At the PBEsol level, the band of the O-H stretch of weakly hydrogen-bonded OH bonded to Si (2 modes per cell) at the reacting site before the step O-HfCl3* + MeNH2 → O-HfCl2(NHMe)* + HCl (earlier: HfCl4 binds at O-H and loses Cl as HCl) on α-cristobalite SiO2(101) surface with 4.9 single silanol groups per nm² (1.6 nm² per periodic cell) (remark: such values missed their lab check in r2SCAN+rVV10) shows a harmonic vibrational frequency (intensity-weighted average) of 3598 cm-1.

At the r²SCAN+rVV10 level, the band of the Si-O stretch of OH bonded to Si (one mode per cell) at the reacting site after the step O-H* + O-MoO2Cl* → (O)2MoO2* + HCl (earlier: MoO2Cl2 binds at O-H and loses Cl as HCl) on Si(100)-(2×1) surface made up of H–Si–Si–OH dimers with all OH groups on one side of the row (1.2 nm² per periodic cell) (remark: the product may have lower forms) shows a wave number (harmonic) of 802 cm-1 and a ν̃_harm with H replaced by ²H of 814 cm-1.

According to HSE06 at r²SCAN's lattice, Si_Sn in rutile SnO2 (charge 0, D2h symmetry, local vibrational mode: the 2nd highest of 3, mostly of atoms other than the defect's Si, in a phonon gap) (remark: its lab check passed, but had no case like this; may lie within the host's longitudinal optical band) has a wave number within the harmonic approximation of 394 cm-1.

At the r²SCAN+rVV10 level, the band of the wag of NH2 bonded to Hf (2 modes per cell) at the reacting site before the step N-H* + N-Hf(NH2)3* → (N)2Hf(NH2)2* + NH3 (earlier: HfCl4 binds at N-H and loses Cl as HCl, then NH3 replaces the grafted group's Cl with NH2, releasing HCl (three times)) on β-Si3N4(0001) with 6.0 NH2 and 6.0 NH per nm² (1.5 nm² cell) (remark: such values missed their lab check in r2SCAN+rVV10; less sure, as it couples to atoms that were held) shows a harmonic vibrational frequency (intensity-weighted average) of 452 cm-1 and a ν̃_harm with H replaced by ²H of 342 cm-1.

At the r²SCAN+rVV10 level, the band of the Ga-O stretch of OH bonded to Ga (one mode per cell) at the reacting site before the step O-SiH2(NHtBu)* + H2O → O-SiH2(OH)* + tBuNH2 (earlier: SiH2(NHtBu)2 binds at O-H and loses NHtBu as tBuNH2) on amorphous InGaZnO4 surface model (OH coverage = 6.9 nm⁻²) (1.2 nm² per periodic cell) (remark: such values missed their lab check in r2SCAN+rVV10; one small patch, and a learned potential made the glass) shows a wave number (harmonic) of 626 cm-1.

At the HSE06 at r²SCAN's lattice level, a nearest-neighbor O_i–O_i pair in orthorhombic HfO2 [Pca2_1, no. 29] (charge 0, at a 3-fold site of O, C1 symmetry, local vibrational mode: the highest of 2, mainly a stretch of O-O) (remark: its lab check passed, but had no case like this) shows a wave number within the harmonic approximation of 1048 cm-1.

According to rev-vdW-DF2, the band of the O-H stretch of OH bonded to two Al (3 modes per cell) at the reacting site after the step O-H* + (O)2MoF4* → (O)3MoF3* + HF (earlier: MoF6 binds at O-H and loses F as HF, then the grafted group loses F as HF to another O-H) on hydroxylated α-Al2O3(0001) (15.3 bridging OH/nm²) (1.4 nm² per periodic cell) (remark: such values missed their lab check in r2SCAN+rVV10; the product may have lower forms) has a harmonic vibrational frequency (intensity-weighted average) of 3675 cm-1.

According to rev-vdW-DF2, the band of the antisymmetric C-H stretch of CH3 bonded to N (2 modes per cell) at the reacting site after the step NMe2* → NMe* + CH3* (earlier: NMe2 is adsorbed alone) on uncovered (110) face of molybdenum (1.1 nm² per periodic cell) (remark: such values missed their lab check in r2SCAN+rVV10; the product may have lower forms) has a harmonic vibrational frequency (intensity-weighted average) of 2960 cm-1.

At the rev-vdW-DF2 level, the band of the antisymmetric Ti-N stretch of N bonded to two C, Ir and Ti (mixed with the skeletal bend at N bonded to two C, Ir and Ti; one mode per cell) at the reacting site after the step Ti(NMe2)4 → Ti(NMe2)3* + NMe2* on uncovered (111) face of iridium (1.0 nm² per periodic cell) (remark: such values missed their lab check in r2SCAN+rVV10; the product may have lower forms) shows a wave number (harmonic) of 540 cm-1.

According to r²SCAN, a nearest-neighbor B_Ga–V_Ga pair in wurtzite GaN (charge 0, C1 symmetry, local vibrational mode: the highest of 6) (remark: the ground state's spin is unsure) has a wave number within the harmonic approximation of 803 cm-1, a harmonic LVM frequency for ¹⁰B instead of ¹¹B at the defect B site of 824 cm-1 and a harmonic vibrational frequency with one ¹⁴N atom 1.59 Å from the defect's B replaced by ¹⁵N of 798 cm-1.

At the r²SCAN+rVV10 level, a gain peak (mostly the umbrella of CH3 bonded to Si) in the infrared difference spectrum (after less before, reacting groups only, field normal to the surface, 20 cm-1 line width) of the step SiHMe3 → SiMe3* + H* on bare Ru(0001) (1.0 nm² cell) (remark: such values missed their lab check in r2SCAN+rVV10; the product may have lower forms) shows a wave number (harmonic) of 1240 cm-1.

At the rev-vdW-DF2 level, the band of the scissor of AsH2 bonded to Ge (one mode per cell) at the reacting site after the step AsH3(g) → AsH2* + H* (at the two atoms of one dimer (bare Ge and bare Ge)) on bare Ge(001) slab with the (2×1) reconstruction (2.6 nm² per periodic cell) (remark: the product may have lower forms) shows a wave number (harmonic) of 941 cm-1.